Calculated properties

* Na26YNb7O32 [P1, #1]: r2SCAN meta-GGA modulus of rigidity 34 GPa, elastic modulus 88 GPa